PBEsol+DMFT predicts that the (100) Cd4MnS4Se surface [No. 82] (9.2 Å thick film) has a max. long-lived d moment (PM state) of 4.751 μB and a largest equal-time local magnetic moment of any d shell of 4.777 μB. PBEsol+DMFT gives N replacing O (site 1 of 3) in Sr3V2O5H2 [No. 71] (20% N substitution) (remark: not the ground state) a max. long-lived d moment (PM state) of 1.216 μB and a largest equal-time local magnetic moment of any d shell of 1.931 μB. PBEsol+DMFT predicts that LaTiPt2Zn [No. 119] has a max. long-lived d moment (PM state) of 0.328 μB, a largest equal-time local magnetic moment of any d shell of 1.645 μB and a quasiparticle mass enhancement of 1.162. PBEsol+DMFT predicts that titanium(II) sulfide (TiS) [No. 194] has a max. long-lived d moment (PM state) of 0.205 μB and a largest equal-time local magnetic moment of any d shell of 1.621 μB. PBEsol+DMFT predicts that Pd replacing Rh in NbRh [No. 123] (25% Pd substitution) has a max. long-lived d moment (PM state) of 0.087 μB and a largest equal-time local magnetic moment of any d shell of 1.736 μB. PBEsol+DMFT gives the (100) surface of La3Mn2N5 [Immm] (5.4 Å film) (remark: not the ground state) a max. long-lived d moment (PM state) of 3.104 μB and a largest equal-time local magnetic moment of any d shell of 3.359 μB. PBEsol+DMFT gives TaNbVWTe8 [No. 8] a max. long-lived d moment (PM state) of 1.060 μB, a largest equal-time local magnetic moment of any d shell of 2.122 μB and a quasiparticle mass enhancement of 1.519. PBEsol+DMFT predicts that P replacing As in Mn4AlC2As [No. 187] (substituted fraction x = 1/4) has a max. long-lived d moment (PM state) of 1.553 μB and a largest equal-time local magnetic moment of any d shell of 2.388 μB.